Calculated properties

## Sc2AlN3 (P-3m1), +3% uniaxial strain along [1-100]
GW (G0W0@PBE) results
computed smallest direct gap: 2.860 eV

## Hg4SSe3 (P3m1)
DFT (PBEsol) results
volume: 28 Å³ per atom

## Al3Ga5As8 (P3m1), P3m1 chemical order, 12% hetero-pairs
PET-MAD-S 1.6 (machine-learned potential) results
volume: 23 Å³ per atom

## InAg (P3m1)
DFT (PBE) results
remark: doubtful
density of states within about 0.2 eV of the Fermi level: 0.341 states/eV per atom
mean Fermi velocity: 10.15 10⁵ m/s